Simulation summary

LAK on r2SCAN geometries run on amorphous InGaZnO4 cooled from the melt at 3 K/ps, O atom (bonded to 3 In and 1 Ga; 2.52 Å from the defect) at an O vacancy holding one H (charge -1; as H on metal; the missing O was bonded to 2 In and 1 Ga; nearest metals Ga at 1.7 Å, In at 1.8 Å, In at 2.2 Å, Ga at 3.3 Å and Zn at 3.5 Å) (remark: such values missed their lab check; a learned potential made the glass; it may ionize in a larger cell; metals trap two of the electrons, and in HSE06 such forms are almost never as stable as charge +1) finished: ¹⁷O quadrupole coupling constant (C_Q) = 3.87 MHz